Crystal  Symmetry  System  Method  Remark  Result
diffusion of the pair of substitutional Cu and a vacancy on Ti sites along the Σ13 (510)[001] symmetric tilt grain boundary in rock-salt TiN  -  -  DFT (PBEsol)  not checked against measurements  Em along [001] 2.83 eV; Em along [1-50] 3.41 eV; excess migration barrier over bulk for the easiest direction -0.16 eV; migration barrier in the easiest direction minus the bulk's, plus the segregation energy -1.45 eV
hexagonal hafnium  #194  vacancy-assisted vanadium migration, substituting for Hf, as a complex with a vacant Hf site  RPBE on r²SCAN geometries  not checked against measurements  activation energy for migration within the (001) plane 0.72 eV; upper limit on the migration energy for diffusion in all three dimensions 0.73 eV; highest saddle-point energy for solute jumps, relative to the most stable solute–vacancy pair 0.72 eV; vacancy–solute binding energy, positive for attraction 0.05 eV